Simulation summary

MoF₅ (C2/m) by optB88-vdW//rev-vdW-DF2 (remark: has imaginary modes; open d shells are described poorly without a U; only collinear orders in a small cell were searched) -> net magnetic moment per formula unit 0.00 μB, largest atomic moment 0.72 μB